Formula & Symmetry & Case & Method & Remark & Result \\
\hline
In-Ga-O in the amorphous phase (In:Ga at. ratio 2:1) & - & In atom (bonded to 5 O; 2.61 Å from the defect) at interstitial H (charge -1; as H on metal; nearest metals In at 1.9 Å, Ga at 2.4 Å, In at 2.6 Å, Ga at 2.9 Å and In at 3.0 Å) & HSE06 on r2SCAN geometries & such values missed their lab check, which had only other elements; a learned potential made the glass; usually not the lowest form at this charge & quadrupole coupling constant C_Q of ¹¹⁵In 185 MHz \\
adsorbed SiFCH$_{3}$ on Ru(0001) & - & - & RPBE//rev-vdW-DF2 & the same calculation in rev-vdW-DF2 missed its lab check & energy of formation from CH$_{4}$(g), SiH$_{4}$(g), HF(g) and H$_{2}$(g) -1.62 eV \\
cubic In$_{2}$O$_{3}$ & - & defect pair of a gallium-for-indium substitution and the oxygen self-interstitial, In site (6 × O, 2.13–2.23 Å), q = +2 & DFT (r2SCAN) & such values missed their lab check, which had only other elements & ΔE$_{B}$(In 3d) relative to the perfect crystal (initial state, mean of 2 atoms 3.4 Å from the defect centre) 0.97 eV; ΔE$_{B}$(In 3d) relative to the perfect crystal (initial state, mean of 2 atoms 3.5 Å from the defect centre) 0.61 eV; ΔE$_{B}$(In 3d) relative to the perfect crystal (initial state, mean of 3 atoms 3.7 Å from the defect centre) 0.71 eV; defect-induced change in the 3d binding energy of one indium atom 3.8 Å from the center of the defect (initial-state model, relative to the perfect crystal) 0.68 eV \\
TiO$_{2}$(110) (rutile, initially clean) following 1:2 O-to-Br exchange of 2.6 O/nm² & - & reaction O(surface) + 2 HBr(g) → 2 Br(surface) + H2O(g), 1.15 nm^2 surface supercell & RPBE//r2SCAN+rVV10 & not checked against measurements; a rebuilt layer, which a real surface needn't reach; sensitive to the slab's thickness & integral reaction energy at this coverage, averaged from zero coverage -0.12 eV; ΔE$_{r}$ averaged over the coverage interval starting at 1.7 nm⁻² and ending at this coverage 0.41 eV \\
single Co self-adatom on Co(0001) under 3% biaxial compression & - & - & RPBE & the same calculation in r2SCAN+rVV10 missed its lab check on metal adatoms & E$_{ad}$, free-atom reference (negative for exothermic adsorption) -3.277 eV \\
monoclinic ZrO$_{2}$ & No. 14 & mercury-for-zirconium substitution, μ$_{tot}$(q = 0) = 0 μB, μ$_{tot}$(q = -1) = 1 μB, q = 0 in a metastable atomic configuration & hybrid DFT (HSE06) & a lower electronic state was found; one charge is never the lowest (negative U); such values missed their lab check & emission linewidth at 0 K for electron capture by the 0 charge state 0.55 eV \\
pair of neutral N and Mg atoms in vacuum & - & lowest state identified, atoms colliding head-on, vs. initial relative kinetic energy & scalar-relativistic r2SCAN & not checked against measurements & classical turning point at 1 eV 1.547 Å; classical turning point at 3 eV 1.428 Å; classical turning point at 10 eV 1.212 Å; classical turning point at 30 eV 0.942 Å; classical turning point at 100 eV 0.659 Å; classical turning point at 300 eV 0.464 Å \\
amorphous In-Ga-Zn oxide (In:Ga:Zn = 2:1:1) & - & In atom (with a share of the trapped electrons; neighbours O at 2.08, 2.17, 2.18 and 2.22 Å; nearest metal Zn at 2.65 Å; 1.86 Å from the defect) at an O vacancy (charge 0; the missing O was bonded to 3 In and 1 Zn; nearest metals Zn at 1.8 Å, In at 1.9 Å, In at 2.1 Å, In at 2.2 Å and In at 3.6 Å) & LAK on r2SCAN geometries & such values missed their lab check, which had only other elements; a learned potential made the glass; includes a lasting rearrangement of the glass & quadrupole coupling constant C_Q of ¹¹⁵In -199 MHz; η (EFG) 0.72 \\
gas-phase dissociative electron attachment e⁻ + ZrCp2Cl2 → ZrCp2Cl + Cl⁻ & - & - & ωB97M-V//ωB97X-D3(BJ) & not checked against measurements & thermochemical onset at 0 K 0.78 eV \\
am-Al$_{2}$O$_{3}$ with 7.2 F per nm² of surface & - & reaction AlI2* + F* + HI(g) → AlI3* + HF(g) at a top Al atom (originally bonded to 2 O and 2 F), 1.11 nm^2 surface supercell & RPBE//r2SCAN+rVV10 & not checked against measurements; a state may be metastable; one patch of a glass that a learned potential made; the surface is metastable, as it has a lower form & ligand uptake energy (negative = exothermic) 1.30 eV \\
bond cleavage in CH$_{3}$NH* yielding CH$_{3}$N* and H* on the Mo/N-terminated (001) facet of β-phase Mo$_{2}$N & - & - & harmonic transition-state theory on r2SCAN+rVV10//rev-vdW-DF2 & the same calculation in rev-vdW-DF2 missed its lab check on barriers & lg(k$_{fwd}$/s⁻¹) at 200 °C 0.9; lg(k$_{fwd}$/s⁻¹) at 300 °C 3.1; lg(k$_{fwd}$/s⁻¹) at 400 °C 4.6; log10 of the backward rate constant in site⁻¹ s⁻¹ at 300 °C and unit coverages -0.1 \\
amorphous In-Ga-Zn oxide (In:Ga:Zn = 3:2:1) & - & O atom (bonded to 1 In, 1 Ga and 1 Zn; 2.85 Å from the defect) at interstitial H (charge -1; as a hydroxyl; nearest metals Zn at 2.3 Å, In at 2.5 Å, Ga at 2.6 Å, In at 2.8 Å and In at 3.4 Å) & DFT (r2SCAN) & not checked against measurements; a learned potential made the glass; it may ionize in a larger cell; metals trap two of the electrons, and in HSE06 such forms are almost never as stable as charge +1; without the cell's charged background, about 0.2 eV higher per unit of positive charge; with the core hole its sign may differ & initial-state oxygen 1s core-electron binding energy minus its mean value in the film without defects -0.41 eV; change in the atom's initial-state O 1s binding energy on introducing the defect 0.25 eV \\
wurtzite ZnO with Al on 8.33% of the cation sites and compensating vacancies on 4.17% of the cation sites & - & stress-free, one quasi-random Zn42Al4O48 cell & hybrid DFT (HSE06) & not checked against measurements & √(C$_{33}$^D/ρ) 6.35 km/s \\
the gas-phase dissociative electron attachment e⁻ + GeMe(OMe) → Ge(OMe)⁻ + CH3 & - & - & ωB97M-V//ωB97X-D3(BJ) & not checked against measurements & thermochemical onset at 0 K 2.19 eV \\
attack of aqueous F⁻ that breaks the Ge–Ge bond of the SiGe cluster model GeH(GeH$_{3}$)(SiH$_{3}$)-GeH$_{3}$ & - & 3 more waters included explicitly, 1 mol dm⁻³ etchant, proceeds directly with no adduct & PBE0-D3(BJ)/SMD//B3LYP-D4 & this method missed its lab check & reactant-complex free energy at 25 °C, referenced to the free reactants 33.0 kJ mol⁻¹; Gibbs free energy change from the separated reactants to the bond-cleaved intermediate bearing a new group on the central atom at 25 °C 144.5 kJ mol⁻¹; ΔG‡ of TS2 (Ge–O bond making with H transfer, 25 °C) measured from the separated reactants 169.7 kJ mol⁻¹; ΔG(separated reactants → product complex) at 25 °C 89.7 kJ mol⁻¹ \\
β-Si$_{3}$N$_{4}$ & - & defect pair of a magnesium-for-silicon substitution and a missing nitrogen atom, 3-fold Si-coordinated N site, mean distance 1.73 Å, total magnetic moment 1 μB for q = 0 and 0 μB for q = -1 & DD-r2SCAN & one charge is never the lowest (negative U); such values missed their lab check & effective vibrational energy ħΩ of the charge 0 state along the 0/-1 configuration coordinate 32 meV; ΔE$_{rel}$ at q = -1, initial geometry q = 0 1.73 eV; S (q = -1, from the q = 0 geometry) 37; effective vibrational energy ħΩ of the charge -1 state along the 0/-1 configuration coordinate 43 meV; emission linewidth at 0 K for electron capture by the 0 charge state 0.66 eV \\
elementary step BN* → B* + N* on the Si-terminated (011) facet of PtSi (indexed in the cell with b < a < c) & - & - & harmonic transition-state theory on rev-vdW-DF2 & this method missed its lab check on barriers; the surface itself rearranges; the barrier may be far too high, as the path may not begin at the reactant's lowest pose & lg(k$_{fwd}$/s⁻¹) at 200 °C -16.2; lg(k$_{fwd}$/s⁻¹) at 300 °C -11.1; lg(k$_{fwd}$/s⁻¹) at 400 °C -7.5 \\
displacement of 2 H$_{2}$O from [Cu(H$_{2}$O)$_{6}$]²⁺(aq) by C$_{3}$H$_{3}$N$_{2}$⁻(aq) to form [Cu(C$_{3}$H$_{4}$N$_{2}$)(OH)(H$_{2}$O)$_{3}$]⁺(aq) & - & ligand, in any protonation state: pyrazole & ωB97M-V/SMD//B3LYP-D4 with 12 explicit outer waters & this method missed its lab check; the method's mean absolute error on like measurements is 1.8 log units & log₁₀ K$_{bind}$ (25 °C) 12.8; standard reaction free energy ΔG° at 25 °C -73.1 kJ mol⁻¹ \\
hcp Cd & No. 194 & r2SCAN lattice parameters and atomic positions & r2SCAN + Boltzmann transport with a constant mean free path & this method missed its lab check; the mean Hall coefficient's sign depends on the scattering that is assumed & normal Hall coefficient at 295 K (low field along a, negative for n-type conduction) -0.082 ×10⁻¹⁰ m³/C; R$_{H}$ (ordinary, B → 0, B ∥ c, T = 295 K, negative if electron-like) 4.60 ×10⁻¹⁰ m³/C; orientationally averaged weak-field ordinary Hall coefficient at 295 K 1.48 ×10⁻¹⁰ m³/C \\
oxidative addition reaction Mo(CO)5 + CH3CH2I → Mo(C2H5)I(CO)5 in the gas phase & - & - & transition-state theory with Eckart tunneling on PBE0-D3(BJ)//ωB97X-D3(BJ) & the same calculation in ωB97M-V missed its lab check on rates; may be far slower at low pressure; backside and radical paths weren't searched & log10(k$_{∞}$/cm³ molecule⁻¹ s⁻¹) at 100 °C -23.1; log10(k$_{∞}$/cm³ molecule⁻¹ s⁻¹) at 200 °C -21.4; log10(k$_{∞}$/cm³ molecule⁻¹ s⁻¹) at 300 °C -20.2; log10(k$_{∞}$/cm³ molecule⁻¹ s⁻¹) at 400 °C -19.4 \\
CHCCHCHCCH* → CHCCHCHC* + CH* on W(110) & - & - & r2SCAN+rVV10//rev-vdW-DF2 & not checked against measurements & ΔE$_{rxn}$ (species adsorbed separately) -0.24 eV \\
adsorbate-free (111) surface of CoSi$_{2}$ with Si/Co/Si as its top three atomic layers & - & O atom (in C2CoNO3; bonded to N) of reacted Co(CO)3(NO) (split into C2CoNO3 (on Co and Si) and CO (on Co)), surface concentration Γ = 0.91 nm⁻² & RPBE ΔSCF on r2SCAN+rVV10 geometries & its lab check passed, but had no case like this; other products may be lower & O 1s BE (vs. E$_{F}$, one-point calibration to experiment) 532.69 eV \\
Si dangling bond back-bonded to two Si and one O near the Al$_{2}$O$_{3}$/Si(001) interface & - & 0.6 Å into the Si from interface 1, the upper (001) face of Si against Al2O3, total charge 0, reaction: Si• + H2O → Si-OH + H & LC-ωPBE & one path at one site in one model; the released atom ends up bonded, not free; an end point may not be fully relaxed; more than one step, with one saddle converged; the path dips below its start; not checked against measurements & forward reaction barrier 0.54 eV \\
Ru(0001) surface covered by disordered RuO$_{2}$ with 3.8 OH/nm² (Ru native-oxide model) & - & reaction HfCl4 → HfCl3* + Cl*, at a gas pressure of 10 Pa, in a 1.57 nm² simulation cell & transition-state theory on rev-vdW-DF2//r2SCAN+rVV10 & this method missed its lab check on sticking probabilities; a structure isn't fully relaxed; from a constrained structure, not a true saddle; its electronic state is in doubt; one patch of a glass that a learned potential made; with estimated vibrations & log10(k_−1/s⁻¹) for the reverse step at 250 °C 8.3 \\
BeSe & F-43m & coherent twin boundary on (111), a rotation twin & LDA on r2SCAN geometries & not checked against measurements & fault energy per unit area 11.2 mJ/m² \\
one layer of Bi$_{2}$Se$_{3}$ placed on one layer of In$_{2}$Se$_{3}$ in its polar α phase & - & (1×1) on (1×1), polar sheet strained to be commensurate, its out-of-plane polarisation away from the Bi$_{2}$Se$_{3}$ stacked on its six-fold coordinated side & HSE06 on r2SCAN+rVV10 geometries & not checked against measurements & valence band offset (Bi$_{2}$Se$_{3}$ VBM minus polar-layer VBM) 0.658 eV; top of the Bi$_{2}$Se$_{3}$ valence band referred to the vacuum level under the polar layer -5.087 eV; conduction band offset of Bi$_{2}$Se$_{3}$ relative to the polar layer 0.516 eV; energy of the Bi$_{2}$Se$_{3}$ conduction band bottom minus the vacuum energy under the polar layer -3.688 eV \\
Ir(111), with a quarter layer of O in fcc hollows (2×2) & - & C atom (in C14H17Ru; bonded to 2 H and C, and to Ir of the surface) of the adsorbed product of the step Ru(EtCp)2 → C14H17Ru* + H* (Ru(EtCp)2 dissociates at a C-H bond of an ethyl's CH3), coverage 0.98 per nm² & r2SCAN on r2SCAN+rVV10 geometries & the product may have lower forms & ground-state QTAIM charge of C -0.17 e; Bader charge on core-ionised C, counting the hole's positive charge -1.05 e; adsorbate Bader electron gain in the core-hole state (overstates charge transfer) 0.77 \\
methylated amorphous SiO$_{2}$ as a model for SiOCH, with 2.8 Si–CH$_{3}$ nm⁻² and 1.4 OH nm⁻² & - & reaction OH* + BuCCH → C6H9* + H2O (BuCCH = 1-hexyne), simulation cell cross-section 1.45 nm² & r2SCAN+rVV10 & this method missed its lab check on barriers; one patch of a glass that a learned potential made; the slab may have a lower form & ΔE‡ (from the adsorbed state) 2.40 eV; E$_{TS}$ − E(separated reactants) 1.63 eV \\
Mg and Si co-doped wurtzite AlN (8.33% and 8.33% of cation sites, respectively) & - & single-domain (0001) epitaxial film, +2% biaxial strain, alloy modeled by one Al$_{40}$Mg$_{4}$Si$_{4}$N$_{48}$ SQS & r2SCAN+rVV10 & not checked against measurements & elastic stiffness constant C$_{11}$ 354 GPa; elastic stiffness constant C$_{12}$ 108 GPa; elastic stiffness constant C$_{13}$ 105 GPa; elastic stiffness constant C$_{33}$ 305 GPa; elastic stiffness constant C$_{44}$ 124 GPa \\
loss of NH$_{2}$⁺ from gaseous TaO(NH$_{2}$)⁺ to leave neutral TaO & - & - & ωB97M-V//ωB97X-D3(BJ) & not checked against measurements & dissociation energy at 0 K 7.86 eV \\
perovskite SrTiO$_{3}$ with 1 Sr replaced by La and 1 Ti by Ga in a supercell of 8 formula units & - & one SQS supercell relaxed to zero stress, P1 symmetry & HSE06 on r2SCAN+rVV10 geometries & not checked against measurements; its symmetry isn't settled & calculated bandgap 3.5 eV \\
amorphous InGaZnO$_{4}$ with a low mass density of 5.53 g cm⁻³ & - & O vacancy (charge +1; the missing O was bonded to 3 In and 1 Ga; nearest metals Ga at 1.8 Å, In at 2.3 Å, In at 2.5 Å, In at 2.7 Å and Ga at 3.3 Å) & hybrid DFT (HSE06) & not checked against measurements; a learned potential made the glass & relative energy referenced to the average of the two adjacent charge states (if positive, not stable at any Fermi level) 0.58 eV \\